{"formula": "MgCd2Be2Te5", "sg": "I-4m2, No. 119", "xc": "PET-MAD-S 1.6 (machine-learned potential)", "elastic constant C44 [GPa]": 24.41, "Poisson's ratio (Hill average)": 0.299, "longitudinal speed of sound in a polycrystal [km/s]": 3.741, "transverse speed of sound in a polycrystal [km/s]": 2.002, "elastic Debye temperature [K]": 215.6}
{"formula": "Ir5Pt", "sg": "P4/mmm, No. 123", "xc": "SevenNet-l3i5 (machine-learned potential)", "elastic constant C44 [GPa]": 119.7, "Poisson's ratio (Hill average)": 0.359, "longitudinal speed of sound in a polycrystal [km/s]": 4.578, "transverse speed of sound in a polycrystal [km/s]": 2.147, "elastic Debye temperature [K]": 293.0}
{"formula": "NaBeP", "sg": "P4/nmm, No. 129", "xc": "PET-OMAD-S (machine-learned potential)", "elastic constant C44 [GPa]": 35.14, "Poisson's ratio (Hill average)": 0.215, "longitudinal speed of sound in a polycrystal [km/s]": 6.704, "transverse speed of sound in a polycrystal [km/s]": 4.042, "elastic Debye temperature [K]": 532.9}
{"formula": "CoPd2In2", "sg": "P3m1, No. 156", "xc": "PET-OMat-S (machine-learned potential)", "elastic constant C44 [GPa]": 34.79, "Poisson's ratio (Hill average)": 0.389, "longitudinal speed of sound in a polycrystal [km/s]": 3.811, "transverse speed of sound in a polycrystal [km/s]": 1.623, "elastic Debye temperature [K]": 207.2}